Task: estimate the DFT (r2SCAN) result for diffusion of the pair of substitutional Zn and a vacancy on Ru sites along the Σ5 (310)[001] symmetric tilt grain boundary in CsCl-type RuAl (remark: not checked against measurements).
Answer: ΔE_seg (reference: same defect in bulk RuAl, negative = segregation favored) -1.37 eV

Q: What does DFT (r2SCAN) give for diffusion of the Ru self-interstitial along the coincidence interface of RuAl(110) with N-terminated TiN(111) (matched at 13:21 surface cells, rotated by 11.3°, TiN strained by 1.7% and -1.2%) (remark: this method missed its lab check; an idealized interface; metastable, as the host can rebuild around the defect)?
A: The ΔE_seg (reference: same defect in bulk RuAl, negative = segregation favored) is -1.22 eV.